Calculated properties

[BEEF-vdW] (101) FeOPdTe surface (P4/nmm), film 7.0 angstroms in thickness: density of states within about 0.2 eV of the Fermi level = 0.764 states/eV per atom, spin polarisation near the Fermi level = -40.93 %, largest spin moment on one atom = 3.308 μB
[optB88-vdW] InPtRhSc (I4̄m2): density of states within about 0.2 eV of the Fermi level = 0.304 states/eV per atom, mean Fermi velocity = 6.673 10⁵ m/s
[PBEsol] (101̄0) AlFe₃Y₂ surface (P6₃/mmc), film 8.9 angstroms in thickness: density of states within about 0.2 eV of the Fermi level = 1.048 states/eV per atom, spin polarisation near the Fermi level = -32.86 %, largest spin moment on one atom = 2.091 μB
[HSE06] Ge₂Sn (Imma): density of states within about 0.2 eV of the Fermi level = 0.019 states/eV per atom
[LDA] TaPd2Cu (P4/mmm), (110) surface, 10.0 Å film: density of states within about 0.2 eV of the Fermi level = 0.651 states/eV per atom
[PBEsol+SOC] NiRh₂Sn (Fm3̄m): density of states within about 0.2 eV of the Fermi level = 1.271 states/eV per atom, largest spin moment on one atom = 0.573 μB, largest orbital moment on one atom, in size = 0.070 μB
[PBEsol] Ge2C (I-4m2), (100) surface, 3.5 Å film: density of states within about 0.2 eV of the Fermi level = 0.396 states/eV per atom
[r2SCAN] SbScSe, (110) slab, thickness: approx. 11 Å, indexing: ordered cell, substitution: Al for outermost Sc: density of states within about 0.2 eV of the Fermi level = 0.477 states/eV per atom
[vdW-DF3-opt1] (110) AgRuScZr surface (P4mm), film 9.0 angstroms in thickness: density of states within about 0.2 eV of the Fermi level = 0.727 states/eV per atom
[r2SCAN] (101) La₃N₆V₂ surface (I4/mmm), film 11.4 angstroms in thickness: density of states within about 0.2 eV of the Fermi level = 0.268 states/eV per atom
[vdW-DF] (010) Ca₆GaZn₅ surface (Cmmm), film 15.3 angstroms in thickness: density of states within about 0.2 eV of the Fermi level = 0.691 states/eV per atom
[HSE12s] LaZnSi (P63/mmc): density of states within about 0.2 eV of the Fermi level = 0.585 states/eV per atom
[r2SCAN] (010) Ca₂MgPd₂ surface (Immm), film 11.7 angstroms in thickness: density of states within about 0.2 eV of the Fermi level = 0.480 states/eV per atom
[mBEEF] (001) In₂NiY surface (Cmcm), film 7.3 angstroms in thickness: density of states within about 0.2 eV of the Fermi level = 0.812 states/eV per atom
[r2SCAN] (110) Co₄NiRu surface (Amm2), film 5.3 angstroms in thickness: density of states within about 0.2 eV of the Fermi level = 0.870 states/eV per atom, spin polarisation near the Fermi level = -52.78 %, largest spin moment on one atom = 2.172 μB
[HSE03] CaLa₄Mg₅ (P4/mmm): density of states within about 0.2 eV of the Fermi level = 0.850 states/eV per atom